Simulation summary

We ran r²SCAN+U shifted to the HSE06 gap on La2CoMnO6 [C2/m] and found that its calculated onset above band gap is 0.71 eV, its onset of direct absorption at 10 per μm is 3.05 eV, its direct absorption at 589 nm is 0.00 per μm and its efficiency of an ideal solar cell 0.5 μm thick by direct absorption is 3.2 %.
When YMgGaSn [Pmmm] is calculated with r2SCAN, the interband ε2 (0.5 eV) is 62, the interband ε2 (0.75 eV) is 38, the interband ε2 (1 eV) is 21, the interband ε2 (1.25 eV) is 23, the interband ε2 (1.5 eV) is 28 and the interband ε2 (2 eV) is 22.